With WC, we obtain for Ti$_{2}$FeIr$_{2}$PdTl$_{2}$ (No. 115) (keeping the Ti$_{2}$FeIr$_{2}$PdAl$_{2}$ lattice) a density of states within about 0.2 eV of the Fermi energy of 0.536 states/eV per atom, a near-E$_{F}$ spin polarization of 26.01 % and a maximum site-projected spin moment of 0.842 μ_B.
With PBEsol, we obtain for ZrAu$_{4}$ (No. 87) (under biaxial strain of +1% in the (001) plane) a density of states within about 0.2 eV of the Fermi energy of 0.373 states/eV per atom, an energy relative to the unstrained structure of 1.111 meV/atom and a mean in-plane stress σ$_{∥}$ (positive = tensile) of 1.000 GPa.
Calculations on Ba2Pt3CuSn4 (P-4m2) (+4.5% uniaxial strain along [001]) with r2SCAN yield a density of states within about 0.2 eV of the Fermi energy of 0.503 states/eV per atom and a stress along the uniaxial loading direction (positive for tension) of 3.032 GPa.
Calculations on CrAl (Pm-3m) with OFR2 (remark: not the ground state) yield a density of states within about 0.2 eV of the Fermi energy of 0.390 states/eV per atom, an average Fermi velocity of 4.373 10⁵ m/s, a near-E$_{F}$ spin polarization of -39.67 % and a maximum site-projected spin moment of 2.632 μ_B.
Calculations on MoNb$_{2}$C (No. 63) (keeping the MoCr$_{2}$C lattice) with WC yield a density of states within about 0.2 eV of the Fermi energy of 0.441 states/eV per atom.
Calculations on KBiNb$_{2}$O$_{6}$ (No. 121) with LDA yield a density of states within about 0.2 eV of the Fermi energy of 0.335 states/eV per atom.
Calculations on Nb$_{2}$TiMo (No. 123) (+1% [001] uniaxial strain) with r2SCAN yield a density of states within about 0.2 eV of the Fermi energy of 1.255 states/eV per atom, an average Fermi velocity of 3.997 10⁵ m/s, an energy relative to the unstrained structure of 0.400 meV/atom and a stress along the uniaxial loading direction (positive for tension) of 1.610 GPa.
With r2SCAN, we obtain for V$_{3}$Al (No. 123) a density of states within about 0.2 eV of the Fermi energy of 0.703 states/eV per atom, an average Fermi velocity of 2.918 10⁵ m/s, a Hill-averaged shear modulus G$_{H}$ of 77.92 GPa, a Hill-averaged Young's modulus of 202.6 GPa, a C$_{11}$ of 280.6 GPa and a C$_{12}$ of 117.3 GPa.